Calculated properties

Q: What does r2SCAN give for the (110) surface of Sc2HfGa [P4/mmm] (4.5 Å film)?
A: The specific surface energy is 1.31 J/m^2.

Q: What does vdW-DF-C09 give for a (010)-oriented surface of Ti3Ir2CuGaAl2 [Amm2, #38] (12.4 Å slab) (remark: doubtful: it includes the strain energy of another functional's geometry)?
A: The specific surface energy is 2.86 J/m^2.

Q: What does PBEsol give for a (100)-oriented surface of ZnAl [P4/nmm, #129] (4.2 Å slab)?
A: The specific surface energy is 1.13 J/m^2.

Q: What does CHGNet 0.3.0 (machine-learned potential) give for a (0001)-oriented surface of PuCl3 [P6_3/m, #176] (6.2 Å slab)?
A: The specific surface energy is 0.19 J/m^2.

Task: estimate the SevenNet-l3i5 (machine-learned potential) result for a (100)-oriented surface of KNaNbOF5 [P4/nmm, #129] (8.9 Å slab).
Answer: specific surface energy 0.26 J/m^2

Q: What does r2SCAN give for a (100)-oriented surface of Ta2Al3 [Fdd2, #43] (4.6 Å slab)?
A: The specific surface energy is 1.82 J/m^2.

Q: What does LDA give for a (11-20)-oriented surface of Ti2SnN [R3m, #160] (9.2 Å slab) (remark: doubtful: it includes the strain energy of another functional's geometry)?
A: The specific surface energy is 1.83 J/m^2.

Q: What does PET-OMat-S (machine-learned potential) give for the (100) surface of MnCo4Ni4 [I4/mmm] (14.8 Å film)?
A: The specific surface energy is 2.44 J/m^2.